Computed values

When Ta5Si3 (I4/mcm) is measured, the formation enthalpy is -335 kJ/mol (298 K). At the DFT (r2SCAN) level, α-pentatantalum trisilicide (No. 140) (initial structure: Fmmm) (remark: doubtful: it includes the strain energy of another functional's geometry) shows a formation energy of -0.67 eV atom⁻¹.

At the DFT (PBE) level, CoFeNi (No. 107) shows a formation energy of 0.00 eV atom⁻¹.